Calculated properties

Calculations on the product complex of the gas-phase abstraction Ru(CH3)Cp(CO)2 + O → Ru(CH2)Cp(CO)2 + OH (multiplicity = 3) with ωB97X-D3(BJ) yield a r_C–H (bond cleaved in the reaction) of 1.97 Å, a Mayer bond order of the C–H bond broken in the reaction of 0.16, an O-H internuclear distance for the bond formed in going from reactants to products of 1.00 Å and a MBO of the O–H bond that forms in the reaction of 0.90. With r²SCAN on r²SCAN+rVV10 geometries, we obtain for reacted O3 (split into 3 × O (on Ta)) on bare Ta(110) slab (θ = 0.81 nm⁻²) (remark: other products may be lower) a work function after adsorption of 4.72 eV. With r²SCAN ΔSCF on r²SCAN+rVV10 geometries, we obtain for a surface Al atom (bonded to 9 Al, and to Si of the adsorbate; 0.3 Å above the adsorbate-free surface's top heavy atom) beside intact adsorbed SiH2I2 on bare Al(111) slab (θ = 0.91 nm⁻²) (remark: its lab check passed, but had no case like this) an EB(Al 2p3/2) (EF = 0, calibrated to one experimental line) of 72.59 eV, an Al 2p3/2 core-level shift with respect to the substrate line of -0.06 eV, an Al 2p3/2 CLS in the initial-state approximation, relative to the substrate peak of -0.08 eV and an Al 2p3/2 core-level shift from the substrate line (final-state part only) of 0.02 eV. With HISS, we obtain for O interstitial near the Ge(001) interface with HfO2 (0.5 Å into the Ge from interface 1, the upper (001) face of Ge against HfO2, bonded to 2 Ge at charge +2, bonded to 1 Ge + 1 Hf at charge -2, Fermi level at the VBM of Ge, against O2 molecules) (remark: one site in one model; includes a wider rearrangement of the stack; not converged with the cell's size; not checked against measurements) a formation energy of the defect with charge q = +1 of -3.42 eV and a formation energy of the defect with charge q = 0 of -3.20 eV. Calculations on the gas-phase dissociative electron attachment e⁻ + BMe2(OPh) → BMe(OPh) + CH3⁻ with ωB97M-V//ωB97X-D3(BJ) (remark: not checked against measurements) yield a thermochemical onset at 0 K of 4.48 eV. Calculations on V solute in orthorhombic dimolybdenum carbide (space group Pbcn) (rich limits from the elemental reference phases or the onset of spontaneous vacancy formation, neglecting secondary compound phases) with PBEsol on r²SCAN geometries (remark: not checked against measurements) yield an equilibrium Ea for interstitial diffusion from the ground-state site, Mo-rich of 5.68 eV and an equilibrium Ea for interstitial diffusion from the ground-state site, C-rich of 5.98 eV. With HSE06 ΔSCF on r²SCAN+rVV10 geometries, we obtain for a Ta atom (bonded to H and 5 Cl) of intact adsorbed TaCl5 on Si0.5Ge0.5(100)-(2×1):H with one H per dimer atom (θ = 0.82 nm⁻²) (remark: not checked against measurements; one random arrangement of the alloy; less sure, as electrons probably drifted into a level that the hole pulls down; less sure for a transition metal in a compound) a ΔBE(Ta 4f7/2) vs. gas-phase TaCl5 (reference Ta bonded to 5 Cl) of -2.34 eV. Calculations on gaseous MoO2Cl(NEt2) (name: chloro(diethylamido)dioxomolybdenum) with G0W0@ωB97X-D3(BJ)//ωB97X-D3(BJ) (remark: not checked against measurements) yield an EB of occupied level 13 (numbered from the HOMO, degenerate levels grouped) of 14.5 eV, an EB of occupied level 14 (numbered from the HOMO, degenerate levels grouped) of 15.0 eV, an EB of occupied level 15 (numbered from the HOMO, degenerate levels grouped) of 15.0 eV, an EB of occupied level 16 (numbered from the HOMO, degenerate levels grouped) of 15.5 eV, an EB of occupied level 17 (numbered from the HOMO, degenerate levels grouped) of 16.9 eV and an EB of occupied level 18 (numbered from the HOMO, degenerate levels grouped) of 17.4 eV. With LAK on r²SCAN geometries, we obtain for an In atom (bonded to 5 O; 3.37 Å from the defect) at an O vacancy with one H 2.4 Å away (charge -1; as H on metal; the missing O was bonded to 1 In and 2 Zn; the metals nearest to the vacant site are Zn at 1.5 Å, Zn at 1.6 Å, In at 2.4 Å, Zn at 2.8 Å and Zn at 2.9 Å) in a-InGaZnO (In:Ga:Zn = 5:1:6) (remark: such values missed their lab check, which had only other elements; a learned potential made the glass; it may ionize in a larger cell; metals trap two of the electrons, and in HSE06 such forms are almost never as stable as charge +1) a ¹¹⁵In quadrupole coupling C_Q (eQV_zz/h) of 273 MHz. With PBEsol + non-self-consistent spin-orbit coupling on rescaled r²SCAN geometries, we obtain for a freestanding NW (wire axis ∥ [0001], D = 1.25 nm) of hexagonal rhenium (space group P63/mmc) (periodic cell of 37 atoms, current parallel to the wire, at 300 K) (remark: not checked against measurements) a ballistic conductance Gb of 9.91 G₀, a ballistic conductance per unit cross-sectional area of 0.634 ×10¹⁵ S/m², a ballistic conductance per unit area relative to bulk of 0.637 and a relative conductivity σ/σ_bulk (constant-τ approximation, same τ for both) of 0.294. Calculations on Sn substituting for one Ru atom at a depth of 2.3 Å in Ru(10-11) with BEEF-vdW on rescaled rev-vdW-DF2 geometries (remark: the same calculation in rev-vdW-DF2 missed its lab check on pure metals) yield an impurity formation energy E_form for Sn in place of Ru, relative to the elemental solids α-Sn and Ru of 0.90 eV and an E_segr from a like site at 4.4 Å depth to this site (negative if exothermic) of 0.21 eV. With DD-PBE0 on HSE06 geometries, we obtain for an aluminum substitutional on silicon adjacent to a vanadium substitutional on silicon in 4H-silicon carbide (4H polytype, charge -1, spin 1/2, on the hexagonal site of Si and the quasi-cubic site of Si, about Cs symmetry, nucleus: Si with 4 C at 1.86 to 1.89 Å, 3.1 Å from the atom with the most spin, mean of 4 alike) a Voronoi atomic spin population ρ of 0.008 electrons. Calculations on the gas-phase ion-pair formation e⁻ + CrO2(NMe2)2 → CrO2(NMe2)⁻ + NMe2⁺ (rearranged) + e⁻ with B2GP-PLYP-D3(BJ)//ωB97X-D3(BJ) (remark: not checked against measurements; the double hybrid and the other functionals disagree) yield a thermochemical onset at 0 K of 7.93 eV. With DD-PBE0 on HSE06 geometries, we obtain for C on O's site next to Y on Al's site in α-Al2O3 (space group R-3c) (charge 0, spin 1, about C1 symmetry, nucleus: O with 4 Al at 1.85 to 1.99 Å, 2.63 Å from the atom with the most spin) a ¹⁷O hyperfine coupling (Axx + Ayy + Azz)/3 of -11.3 MHz, a ¹⁷O dipolar hyperfine coupling T (A∥ = a_iso + 2T) of -4.03 MHz, a ¹⁷O quadrupolar coupling constant CQ of 2.57 MHz and a Voronoi atomic spin population ρ of 0.046 electrons. Calculations on the reaction W-O + H2S → W-SH + H-O of one molecule with one W-O bond in glassy WO3 (one typical bond, r = 1.93 Å, θ(W–O–W) = 109°, nearest neighbors of attacked W: 6 O, of leaving O: 2 W) with transition-state theory on r²SCAN+rVV10 (remark: not checked against measurements; a learned potential made the glass; its cells are open ones, with large voids; the attacked bond doesn't fully break; a higher saddle may lie on the way; no tunnelling or back reaction) yield a base-10 logarithm of the ZPE-inclusive rate prefactor in s⁻¹ at 25 °C of 11.8, a base-10 logarithm of the ZPE-inclusive rate prefactor in s⁻¹ at 400 °C of 11.2 and a base-10 logarithm of the ZPE-inclusive rate prefactor in s⁻¹ at 900 °C of 11.0. With rev-vdW-DF2, we obtain for the reaction iPr-amd* → CH3CH(CH2)NC(CH3)NCH(CH3)CH3* + H* on Ni/Si-terminated NiSi(010) (axes b < a < c) (iPr-amd: N,N'-diisopropylacetamidinate) a C-H bond length in the transition state (breaking bond) of 1.67 Å, a magnitude of the TS imaginary frequency with the slab atoms held fixed of 893 cm-1, a net adsorbate charge at the transition state from Bader analysis of -1.07 e and a ZPE correction to Ea,fwd of -0.15 eV.